Q: What does ωB97M-V/SMD//B3LYP-D4 give for TS2 of aqueous HF/H$_3$PO$_4$ etching of the Si-N bond in Si(NHSiH$_3$)$_2$F-NHSiH$_3$, a silicon nitride cluster (3 further explicit waters, etchant at 1 mol/L, its parts already together, associative path; at this point: H transfer)?
A: The Si-N Wiberg bond order (bond to the leaving group) is 0.66, the intrinsic atomic orbital charge on the central Si is 1.84 e and the intrinsic atomic orbital charge on the leaving N is -1.06 e.

Q: What does ωB97M-V/SMD//B3LYP-D4 give for the first intermediate in the aqueous cleavage of the Si-N bond of Si(OPO(OH)2)(OH)2-NHSiH3 (a cluster model of nitride in phosphoric acid) by two HF (3 further explicit waters, etchant at 1 mol/L, its parts already together, associative path; at this point: adduct)?
A: The Si-N Wiberg bond order (bond to the leaving group) is 0.79, the intrinsic atomic orbital charge on the central Si is 1.88 e, the intrinsic atomic orbital charge on the leaving N is -1.19 e and the Si-F Wiberg bond order (new bond) is 0.50.

Task: estimate the ωB97M-V/SMD//B3LYP-D4 result for intermediate 1 for H$_3$O⁺-assisted hydrolytic cleavage of the Si-N bond of Si(NH$_2$)$_2$(OH)-NHSiH$_3$ (Si₃N₄ model cluster) in aqueous solution (2 further explicit waters, etchant at 1 mol/L, associative path; at this point: adduct).
Answer: Si-N Wiberg bond order (bond to the leaving group) 0.77, intrinsic atomic orbital charge on the central Si 1.78 e and intrinsic atomic orbital charge on the leaving N -1.19 e

Task: estimate the ωB97M-V/SMD//B3LYP-D4 result for the fifth intermediate in the aqueous cleavage of the Si-N bond of Si(NHSiH3)F2-NHSiH3 (a cluster model of silicon nitride) by two HF (3 further explicit waters, etchant at 1 mol/L, its parts already together, associative path; at this point: adduct).
Answer: Si-N Wiberg bond order (bond to the leaving group) 0.47, intrinsic atomic orbital charge on the central Si 1.91 e, intrinsic atomic orbital charge on the leaving N -0.93 e and Si-O Wiberg bond order (new bond) 0.54

Task: estimate the ωB97M-V/SMD//B3LYP-D4 result for the third intermediate of the aqueous H$_3$PO$_4$ etch of Si₃N₄ in which water cleaves the Si-N bond of the cluster SiF$_3$-NHSi(NH$_2$)$_3$ (3 further explicit waters, etchant at 1 mol/L, associative path; at this point: adduct).
Answer: Si-N Wiberg bond order (bond to the leaving group) 0.45, intrinsic atomic orbital charge on the central Si 2.01 e, intrinsic atomic orbital charge on the leaving N -0.97 e and Si-O Wiberg bond order (new bond) 0.72

Q: What does ωB97M-V/SMD//B3LYP-D4 give for the second intermediate in the aqueous cleavage of the Si-N bond of Si(NHSiH3)(NH2)2-NH2 (a cluster model of silicon nitride) by HO2⁻ (keeping its O-O bond) (3 further explicit waters, etchant at 1 mol/L, associative path; at this point: adduct)?
A: The Si-N Wiberg bond order (bond to the leaving group) is 0.35, the intrinsic atomic orbital charge on the central Si is 1.71 e, the intrinsic atomic orbital charge on the leaving N is -0.77 e and the Si-O Wiberg bond order (new bond) is 0.57.

Task: estimate the ωB97M-V/SMD//B3LYP-D4 result for the sixth intermediate in the aqueous cleavage of the Si-N bond of SiF2-NH in the ring SiF2NH(SiH2NH)2 (a cluster model of silicon nitride) by water (helped by H3PO4) (3 further explicit waters, etchant at 1 mol/L, associative path; at this point: adduct).
Answer: Si-N Wiberg bond order (bond to the leaving group) 0.77, intrinsic atomic orbital charge on the central Si 1.91 e, intrinsic atomic orbital charge on the leaving N -1.20 e and Si-O Wiberg bond order (new bond) 0.71

Task: estimate the ωB97M-V/SMD//B3LYP-D4 result for the fourth transition state in the aqueous cleavage of the Si-N bond of Si(NH2)2(OH)-NH2 (a cluster model of silicon nitride) by acid hydrolysis with H3O⁺ (3 further explicit waters, etchant at 1 mol/L, associative path; at this point: Si-N breaks).
Answer: Si-N Wiberg bond order (bond to the leaving group) 0.08, intrinsic atomic orbital charge on the central Si 1.87 e and intrinsic atomic orbital charge on the leaving N -0.86 e

Q: What does ωB97M-V/SMD//B3LYP-D4 give for the second transition state in the aqueous cleavage of the Si-N bond of Si(NH2)(OH)2-NH2 (a cluster model of silicon nitride) by HO2⁻ (keeping its O-O bond) (3 further explicit waters, etchant at 1 mol/L, associative path; at this point: 2 H transfers)?
A: The Si-N Wiberg bond order (bond to the leaving group) is 0.55, the intrinsic atomic orbital charge on the central Si is 1.78 e and the intrinsic atomic orbital charge on the leaving N is -0.91 e.

Task: estimate the ωB97M-V/SMD//B3LYP-D4 result for the second transition state in the aqueous cleavage of the Si-N bond of SiF3-NHSi(NH2)3 (a cluster model of silicon nitride) by water (3 further explicit waters, in pure water, associative path; at this point: H transfer).
Answer: Si-N Wiberg bond order (bond to the leaving group) 0.77, intrinsic atomic orbital charge on the central Si 1.97 e and intrinsic atomic orbital charge on the leaving N -1.20 e

Task: estimate the ωB97M-V/SMD//B3LYP-D4 result for the first intermediate in Si–N bond rupture by aqueous OH⁻ attack on a SiF$_3$–NHCH$_3$ cluster representing SiCN (3 further explicit waters, etchant at 1 mol/L, associative path; at this point: adduct).
Answer: Si-N Wiberg bond order (bond to the leaving group) 0.83, intrinsic atomic orbital charge on the central Si 1.96 e, intrinsic atomic orbital charge on the leaving N -0.88 e and Si-O Wiberg bond order (new bond) 0.43

Task: estimate the ωB97M-V/SMD//B3LYP-D4 result for the sixth intermediate in the aqueous cleavage of the Si-N bond of Si(NH2)2(OH)-NHSiH3 (a cluster model of silicon nitride) by HF (2 further explicit waters, etchant at 1 mol/L, associative path; at this point: adduct).
Answer: Si-N Wiberg bond order (bond to the leaving group) 0.40, intrinsic atomic orbital charge on the central Si 1.80 e, intrinsic atomic orbital charge on the leaving N -0.93 e and Si-F Wiberg bond order (new bond) 0.47

Task: estimate the ωB97M-V/SMD//B3LYP-D4 result for the second transition state in the aqueous cleavage of the Si-N bond of SiF3-NHSiH3 (a cluster model of silicon nitride) by OH⁻ (1 further explicit water, etchant at 1 mol/L, associative path; at this point: Si-N breaks and 2 H transfers).
Answer: Si-N Wiberg bond order (bond to the leaving group) 0.49, intrinsic atomic orbital charge on the central Si 1.98 e and intrinsic atomic orbital charge on the leaving N -1.03 e

Q: What does ωB97M-V/SMD//B3LYP-D4 give for the fourth transition state in the aqueous cleavage of the Si-N bond of Si(OSiH3)(NH2)2-NHSiH3 (a cluster model of silicon oxynitride) by H3PO4 with H3O⁺ (3 further explicit waters, etchant at 1 mol/L, its parts already together, associative path; at this point: Si-O breaks)?
A: The Si-N Wiberg bond order (bond to the leaving group) is 0.76, the intrinsic atomic orbital charge on the central Si is 1.80 e and the intrinsic atomic orbital charge on the leaving N is -1.20 e.

Q: What does ωB97M-V/SMD//B3LYP-D4 give for the first saddle point for H$_3$O⁺ acid hydrolysis of the Si-N bond of Si(NHSiH$_3$)(NH$_2$)$_2$-NH$_2$, a cluster model of silicon nitride, in water (3 further explicit waters, etchant at 1 mol/L, associative path; at this point: Si-O forms)?
A: The Si-N Wiberg bond order (bond to the leaving group) is 0.80 and the intrinsic atomic orbital charge on the leaving N is -1.00 e.

Q: What does ωB97M-V/SMD//B3LYP-D4 give for the second activated complex in the rupture of the Si–N bond of Si(NH$_2$)F$_2$–NHSiH$_3$ (a cluster mimicking silicon nitride) by H$_2$PO$_4$⁻ in aqueous medium (3 further explicit waters, etchant at 1 mol/L, associative path; at this point: Si-O forms)?
A: The Si-N Wiberg bond order (bond to the leaving group) is 0.75, the intrinsic atomic orbital charge on the central Si is 1.89 e, the intrinsic atomic orbital charge on the leaving N is -1.20 e and the Si-O Wiberg bond order (forming bond) is 0.09.

Q: What does ωB97M-V/SMD//B3LYP-D4 give for transition state 1 of the Si(NH$_2$)$_2$(OH)-NHSiH$_3$ + HF$_2$⁻ reaction in water (Si-N cleavage, silicon nitride cluster model) (6 further explicit waters, etchant at 1 mol/L, associative path; at this point: Si-F forms)?
A: The Si-N Wiberg bond order (bond to the leaving group) is 0.81, the intrinsic atomic orbital charge on the central Si is 1.80 e, the intrinsic atomic orbital charge on the leaving N is -1.18 e and the Si-F Wiberg bond order (forming bond) is 0.16.

Task: estimate the ωB97M-V/SMD//B3LYP-D4 result for the second intermediate in the aqueous cleavage of the Si-N bond of SiF3-NHSiH3 (a cluster model of silicon nitride) by water (6 further explicit waters, in pure water, associative path; at this point: adduct).
Answer: Si-N Wiberg bond order (bond to the leaving group) 0.45, intrinsic atomic orbital charge on the central Si 2.00 e, intrinsic atomic orbital charge on the leaving N -0.95 e and Si-O Wiberg bond order (new bond) 0.74

Task: estimate the ωB97M-V/SMD//B3LYP-D4 result for transition state 1 of the Si(NHSiH$_3$)$_2$(NH$_2$)-NH$_2$ + H$_2$PO$_4$⁻ reaction in water (Si-N cleavage, silicon nitride cluster model) (3 further explicit waters, etchant at 1 mol/L, associative path; at this point: Si-O forms).
Answer: Si-N Wiberg bond order (bond to the leaving group) 0.81, intrinsic atomic orbital charge on the central Si 1.73 e, intrinsic atomic orbital charge on the leaving N -0.99 e and Si-O Wiberg bond order (forming bond) 0.17

Q: What does ωB97M-V/SMD//B3LYP-D4 give for the third intermediate in the aqueous cleavage of the Si-N bond of Si(OSiH3)(NH2)2-NHSiH3 (a cluster model of silicon oxynitride) by two HF (3 further explicit waters, etchant at 1 mol/L, its parts already together, associative path; at this point: adduct)?
A: The Si-N Wiberg bond order (bond to the leaving group) is 0.67, the intrinsic atomic orbital charge on the central Si is 1.80 e, the intrinsic atomic orbital charge on the leaving N is -1.20 e and the Si-F Wiberg bond order (new bond) is 0.50.

Task: estimate the ωB97M-V/SMD//B3LYP-D4 result for the third transition state in the aqueous cleavage of the Si-N bond of Si(NH2)(OH)2-NH2 (a cluster model of silicon nitride) by HF with HCl (3 further explicit waters, etchant at 1 mol/L, its parts already together, associative path; at this point: 3 H transfers).
Answer: Si-N Wiberg bond order (bond to the leaving group) 0.44, intrinsic atomic orbital charge on the central Si 1.87 e and intrinsic atomic orbital charge on the leaving N -0.78 e

Q: What does ωB97M-V/SMD//B3LYP-D4 give for the fourth transition state in the aqueous cleavage of the Si-N bond of Si(NH2)2(OH)-NHSiH3 (a cluster model of silicon nitride) by HF (2 further explicit waters, etchant at 1 mol/L, associative path; at this point: Si-F forms)?
A: The Si-N Wiberg bond order (bond to the leaving group) is 0.74, the intrinsic atomic orbital charge on the central Si is 1.81 e, the intrinsic atomic orbital charge on the leaving N is -1.20 e and the Si-F Wiberg bond order (forming bond) is 0.10.

Q: What does ωB97M-V/SMD//B3LYP-D4 give for INT2 of the aqueous acid hydrolysis of the Si–N bond in the SiF$_3$–N(SiH$_3$)$_2$ silicon nitride model cluster with H$_3$O⁺ (6 further explicit waters, etchant at 1 mol/L, associative path; at this point: adduct)?
A: The Si-N Wiberg bond order (bond to the leaving group) is 0.74, the intrinsic atomic orbital charge on the central Si is 1.94 e, the intrinsic atomic orbital charge on the leaving N is -1.33 e and the Si-O Wiberg bond order (new bond) is 0.69.

Q: What does ωB97M-V/SMD//B3LYP-D4 give for the first intermediate in the aqueous cleavage of the Si-N bond of Si(NH2)2-NH in the ring Si(NH2)2NH(SiH2NH) (a cluster model of silicon nitride) by water (helped by H3PO4) (3 further explicit waters, etchant at 1 mol/L, associative path; at this point: adduct)?
A: The Si-N Wiberg bond order (bond to the leaving group) is 0.72 and the Si-O Wiberg bond order (new bond) is 0.40.

Q: What does ωB97M-V/SMD//B3LYP-D4 give for the first transition state in the aqueous cleavage of the Si-N bond of Si(NH2)2(OH)-NHSiH3 (a cluster model of silicon nitride) by OH⁻ (6 further explicit waters, etchant at 1 mol/L, associative path; at this point: Si-O forms and H transfer)?
A: The Si-N Wiberg bond order (bond to the leaving group) is 0.75, the intrinsic atomic orbital charge on the central Si is 1.76 e, the intrinsic atomic orbital charge on the leaving N is -1.18 e and the Si-O Wiberg bond order (forming bond) is 0.21.

Q: What does ωB97M-V/SMD//B3LYP-D4 give for the first intermediate in the aqueous cleavage of the Si-N bond of Si(NHSiH3)(OH)2-NHSiH3 (a cluster model of silicon nitride) by OH⁻ with N(CH3)4⁺ (3 further explicit waters, etchant at 1 mol/L, its parts already together, associative path; at this point: adduct)?
A: The Si-N Wiberg bond order (bond to the leaving group) is 0.68, the intrinsic atomic orbital charge on the central Si is 1.76 e and the intrinsic atomic orbital charge on the leaving N is -1.16 e.

Q: What does ωB97M-V/SMD//B3LYP-D4 give for the first intermediate in the aqueous cleavage of the Si-N bond of Si(OPO(OH)2)(OH)2-NHSiH3 (a cluster model of nitride in phosphoric acid) by HF with H3PO4 (3 further explicit waters, etchant at 1 mol/L, its parts already together, associative path; at this point: adduct)?
A: The Si-N Wiberg bond order (bond to the leaving group) is 0.43, the intrinsic atomic orbital charge on the central Si is 1.87 e and the intrinsic atomic orbital charge on the leaving N is -0.93 e.

Task: estimate the ωB97M-V/SMD//B3LYP-D4 result for INT2 of the aqueous acid hydrolysis of the Si–N bond in the SiF$_3$–NHSiH$_3$ silicon nitride model cluster with H$_3$O⁺ (6 further explicit waters, etchant at 1 mol/L, associative path; at this point: adduct).
Answer: Si-N Wiberg bond order (bond to the leaving group) 0.73, intrinsic atomic orbital charge on the central Si 1.96 e, intrinsic atomic orbital charge on the leaving N -1.18 e and Si-O Wiberg bond order (new bond) 0.65

Task: estimate the ωB97M-V/SMD//B3LYP-D4 result for the aqueous-phase intermediate of Si-N bond breaking in cluster Si(NH$_2$)$_3$-NH$_2$ (Si3N4 model) by HF$_2$⁻ (1 further explicit water, etchant at 1 mol/L, associative path; at this point: adduct).
Answer: Si-N Wiberg bond order (bond to the leaving group) 0.41, intrinsic atomic orbital charge on the central Si 1.76 e, intrinsic atomic orbital charge on the leaving N -0.79 e and Si-F Wiberg bond order (new bond) 0.47

Task: estimate the ωB97M-V/SMD//B3LYP-D4 result for the fifth transition state in the aqueous cleavage of the Si-N bond of Si(NHSiH3)(NH2)2-NH2 (a cluster model of silicon nitride) by two HF (3 further explicit waters, etchant at 1 mol/L, its parts already together, associative path; at this point: Si-N breaks).
Answer: Si-N Wiberg bond order (bond to the leaving group) 0.11, intrinsic atomic orbital charge on the central Si 1.81 e and intrinsic atomic orbital charge on the leaving N -0.84 e

Task: estimate the ωB97M-V/SMD//B3LYP-D4 result for the fourth intermediate in the aqueous cleavage of the Si-N bond of Si(NH2)2F-N(SiH3)2 (a cluster model of silicon nitride) by H3PO4 with H3O⁺ (3 further explicit waters, etchant at 1 mol/L, its parts already together, associative path; at this point: adduct).
Answer: Si-N Wiberg bond order (bond to the leaving group) 0.62, intrinsic atomic orbital charge on the central Si 1.79 e and intrinsic atomic orbital charge on the leaving N -1.32 e

Q: What does ωB97M-V/SMD//B3LYP-D4 give for the third intermediate in the aqueous cleavage of the Si-N bond of Si(OH)3-NHSiH3 (a cluster model of silicon nitride) by water (4 further explicit waters, in pure water, associative path; at this point: adduct)?
A: The Si-N Wiberg bond order (bond to the leaving group) is 0.38, the intrinsic atomic orbital charge on the central Si is 1.85 e and the intrinsic atomic orbital charge on the leaving N is -0.94 e.